Computed values

Calculations on GaInCu2O4 (P2/m) with DD-r²SCANH yield a calculated energy band gap of 2.32 eV.

Calculations on PtGe2 (platinum digermanide) (Pnnm) (at the lattice parameters of PtSi2) with HSE06 yield a calculated energy band gap of 0.00 eV. In the lab, unstrained PtGe2 (Pnnm) shows a band gap of 0 eV (metallic, no gap).